Computed values

| Crystal | System | Functional | Remark | Shortest Hf-O bond distance [angstrom] | Longest Hf-O bond distance [angstrom] | Surface–adsorbate Hf–O bond length [angstrom] |
|---|---|---|---|---|---|---|
| amine-functionalized monoclinic HfO₂(001) bearing 3.8 bridging NH₂ and 3.8 bridging OH groups per square nanometer | surface Hf atom (bonded to 5 O, and to O of the adsorbate; 1.4 Å below the adsorbate-free surface's top heavy atom) beside reacted W(CO)6 (turned into C6H2NO6W (with NH2 from the slab, on Hf)), θ = 0.95 nm⁻² | r²SCAN+rVV10 | the surface is metastable, as it has a lower form; other products may be lower | 1.95 | 2.16 | 2.24 |